Computed values

Q: What does DFT-r2SCAN give for InNiSr (C2/m, #12)?
A: The 400–700 nm absorption cross section per volume of a sphere in water in the small-particle limit is 25 μm²/μm³ and the 700–1350 nm absorption cross section per volume of a sphere in water in the small-particle limit is 6.0 μm²/μm³.

Task: estimate the DFT-r2SCAN result for AuRh₈B₅ (C2/m, #12).
Answer: 400–700 nm absorption cross section per volume of a sphere in water in the small-particle limit 19 μm²/μm³ and 700–1350 nm absorption cross section per volume of a sphere in water in the small-particle limit 5.5 μm²/μm³

Task: estimate the DFT-r2SCAN result for In₃Au₂Ag₄ (P1̄, #2).
Answer: 400–700 nm absorption cross section per volume of a sphere in water in the small-particle limit 13 μm²/μm³ and 700–1350 nm absorption cross section per volume of a sphere in water in the small-particle limit 2.6 μm²/μm³

Task: estimate the DFT-r2SCAN result for Cu₃Zr (Fm3̄m, #225).
Answer: 400–700 nm absorption cross section per volume of a sphere in water in the small-particle limit 19 μm²/μm³ and 700–1350 nm absorption cross section per volume of a sphere in water in the small-particle limit 8.1 μm²/μm³

Q: What does DFT-r2SCAN give for Y4Pd12Ga (Im-3m)?
A: The 400–700 nm absorption cross section per volume of a sphere in water in the small-particle limit is 13 μm²/μm³ and the 700–1350 nm absorption cross section per volume of a sphere in water in the small-particle limit is 3.8 μm²/μm³.

Task: estimate the DFT-r2SCAN result for Sc₄C₅ (Pbam, #55).
Answer: 400–700 nm absorption cross section per volume of a sphere in water in the small-particle limit 19 μm²/μm³ and 700–1350 nm absorption cross section per volume of a sphere in water in the small-particle limit 11 μm²/μm³

Q: What does DFT-r2SCAN give for AlNi₂Sc₂ (Immm, #71)?
A: The 400–700 nm absorption cross section per volume of a sphere in water in the small-particle limit is 17 μm²/μm³ and the 700–1350 nm absorption cross section per volume of a sphere in water in the small-particle limit is 6.4 μm²/μm³.

Q: What does DFT-r2SCAN give for CuTi₂ (I4/mmm, #139)?
A: The 400–700 nm absorption cross section per volume of a sphere in water in the small-particle limit is 16 μm²/μm³ and the 700–1350 nm absorption cross section per volume of a sphere in water in the small-particle limit is 3.8 μm²/μm³.

Q: What does DFT-r2SCAN give for Sn₄RuNiCa₂ (Amm2, #38)?
A: The 400–700 nm absorption cross section per volume of a sphere in water in the small-particle limit is 15 μm²/μm³ and the 700–1350 nm absorption cross section per volume of a sphere in water in the small-particle limit is 7.1 μm²/μm³.

Task: estimate the DFT-r2SCAN result for Zr10Bi7 (P-31m).
Answer: 400–700 nm absorption cross section per volume of a sphere in water in the small-particle limit 15 μm²/μm³ and 700–1350 nm absorption cross section per volume of a sphere in water in the small-particle limit 5.0 μm²/μm³

Q: What does DFT-r2SCAN give for SnRh₄FeMg₂ (P4/mmm, #123)?
A: The 400–700 nm absorption cross section per volume of a sphere in water in the small-particle limit is 13 μm²/μm³ and the 700–1350 nm absorption cross section per volume of a sphere in water in the small-particle limit is 5.1 μm²/μm³.

Q: What does DFT-r2SCAN give for AlNi₃CaB (P6/mmm, #191)?
A: The 400–700 nm absorption cross section per volume of a sphere in water in the small-particle limit is 23 μm²/μm³ and the 700–1350 nm absorption cross section per volume of a sphere in water in the small-particle limit is 5.2 μm²/μm³.